[r²SCAN+rVV10] ScB₁₂(111) with an Ag(111) overlayer: shortest nearest-neighbour distance across the interface = 2.24 Å
[r²SCAN+rVV10] I4/mmm In(101) on Pca21 CoAsS(010): shortest nearest-neighbour distance across the interface = 2.59 Å, interfacial dipole = -1.26 eV
[r²SCAN+rVV10] CaS(100) with a MnGa(001) overlayer: shortest nearest-neighbour distance across the interface = 3.16 Å
[r²SCAN+rVV10] Fm-3m Al(100) on P4/nmm AgLaOS(102): shortest nearest-neighbour distance across the interface = 1.79 Å, interfacial dipole = 0.883 eV
[r²SCAN+rVV10] SrTiO₃(100) with a Ni₃Sn₄(001) overlayer: shortest nearest-neighbour distance across the interface = 1.96 Å, interfacial dipole = 0.374 eV
[r²SCAN+rVV10] ZnSe(111)A with a CdF₂(111) overlayer, coincidence cell 2: shortest nearest-neighbour distance across the interface = 2.03 Å
[r²SCAN+rVV10] I4/mmm In(101) on F-43m ZnSe(110): shortest nearest-neighbour distance across the interface = 2.66 Å, interfacial dipole = -0.812 eV
[r²SCAN+rVV10] BeS(110) with a Co₂FeAl(110) overlayer: shortest nearest-neighbour distance across the interface = 2.25 Å, interfacial dipole = 0.281 eV
[r²SCAN+rVV10] CaSe(100) with a TbAs(100) overlayer: shortest nearest-neighbour distance across the interface = 2.92 Å, interfacial dipole = 0.605 eV
[r²SCAN+rVV10] HgF₂(100) with a MoB(001) overlayer: shortest nearest-neighbour distance across the interface = 1.41 Å, interfacial dipole = -2.19 eV
[r²SCAN+rVV10] GdScO₃(100) with a SrRuO₃(100) overlayer: shortest nearest-neighbour distance across the interface = 1.96 Å, interfacial dipole = 0.450 eV
[r²SCAN+rVV10] P-3m1 PdTe2(0001) on R-3c GaF3(01-12): shortest nearest-neighbour distance across the interface = 2.95 Å, interfacial dipole = -0.939 eV